| formula | symmetry | system | method | calculated band gap [eV] |
|---|---|---|---|---|
| rhombohedral Nb2Zr2CN3 | R3m, No. 160 | (11-20) face, 7.9 Å film | r2SCAN+D3(BJ)-ATM | 0.0 |
| monoclinic Al2W12MoNb | C2/m, No. 12 | - | HSE06 | 0.0 |